Computed values

- Ti6TaCo5 (Immm), neutral Co vacancy (site 1 of 3), 24-atom cell: DFT (PBEsol) density of states within about 0.4 eV of the Fermi level 1.000 states/eV per atom, net spin moment of the cell 0.000 μB, largest spin moment on one atom 0.000 μB
- high-pressure clinoenstatite (MgSiO₃), Fe_{Si} defect, 12.5% Fe: PBEsol0 calculated widest gap near the Fermi level 2.987 eV, calculated gap between filled and empty levels 2.987 eV, net spin moment of the cell 4 μB, largest spin moment on one atom 3.408 μB; vs experimental value: undoped MgSiO3 (enstatite, Pbca): band gap = 8.8 eV (300 K, normal-incidence specular reflectance)